Q: What does PET-MAD-S 1.6+D3(BJ) (machine-learned potential) give for ordered Ba₀.₅Sr₀.₅F₂ (P4/mmm) (superlattice period 1 + 1)?
A: The average volume per atom is 18 Å³/atom.

Q: What does RPBE give for MnInO₃ (P6₃/mmc) (remark: not the ground state)?
A: The calculated band gap is 0.0 eV.